* RbScSe2 (space group P-3m1): DFT (PBEsol) V/N 27 Å³/atom
* carbon diselenide (space group C2/c): rVV10 minimum optical phonon frequency ω_min at the Γ point (imaginary modes negative) 41.10 1/cm
* NaLiSe (space group R-3m): mTASK hole effective mass (harmonic mean over directions) 0.949 m₀
* HfTa3Nb2C3 (space group P3m1): DFT (PBEsol) calculated bandgap energy 0.0 eV
* Sc2Ti2O7 (space group C2/m): PBE0 calculated bandgap energy 6.2 eV
* LuSc2S3 (space group P-3m1): DFT-LDA calculated bandgap energy 0.0 eV
* Ta3Te (space group Pm-3n): SevenNet-l3i5 (machine-learned potential) bulk modulus B_0 186 GPa
* Ti3Fe (space group Immm): DFT (PBEsol) bulk modulus B_0 147 GPa